When K2Ni2(SO4)3 in #198 is calculated with r2SCAN+U, the average K Bader charge is 0.90 e, the average Ni Bader charge is 1.50 e, the average S Bader charge is 4.10 e and the average O Bader charge is -1.42 e.

When Pd4PtIn in #65 is calculated with r2SCAN meta-GGA, the ρλ product along the least favorable axis is 12.5 ×10⁻¹⁶ Ω m².

We ran r2SCAN meta-GGA on MgAlSi in #62 and found that its wavelength of the reflectance dip is 590 nm and its reflectance at the dip is 53 %.

When CaAgF6 in #12 is calculated with r2SCAN shifted to the HSE06 gap, the n (λ = 589 nm, E at 14° to a) is 2.06, the n (E ∥ b, λ = 589 nm) is 2.64 and the n (λ = 589 nm, E at 35° to c) is 3.79.

We ran r2SCAN meta-GGA on ScNb2Al4 in I4/mmm and found that its colour parameter L* is 76, its redness (a*) is 0.00, its colour coordinate b* is -1 and its CIE 1976 a,b chroma is 1.

We ran r2SCAN+U on Cu2Fe3V(PO4)6 in #1 and found that its V_zz at the V nucleus is -4.19 ×10²¹ V/m², its asymmetry parameter η of the V EFG tensor is 0.64, its V quadrupolar coupling constant C_Q (absolute value) is 5.27 MHz and its highest NQR transition frequency for V is 1.08 MHz.

When BaAg8Zn4 in #139 is calculated with r2SCAN meta-GGA, the Zn quadrupolar coupling constant C_Q (absolute value) is 5.55 MHz and the highest NQR transition frequency for Zn is 1.55 MHz.

We ran r2SCAN meta-GGA on Ag2CuInF6 in #14 and found that its free-carrier plasma frequency is 1.46 eV, its r.m.s. Fermi speed is 1.87 ×10⁵ m/s, its ρλ is 86.3 ×10⁻¹⁶ Ω m², its minimum plasma energy ħω_p is 1.41 eV, its max. plasma freq. is 1.49 eV and its figure of merit ρλ along the optimal transport axis is 71.1 ×10⁻¹⁶ Ω m².